[r²SCAN] Ru (space group Fm-3m, No. 225), constant hydrostatic P = −2 GPa, (111)[11-2] shear, other σ_ij relaxed, stress and strain referenced to the state under P alone (remark: not checked against measurements; approximate; only a few wavevectors were tested): true stress at the onset of the first instability (soft phonon mode) = 14.0 GPa, shear strain (engineering) at the first loss of stability = 9.6 %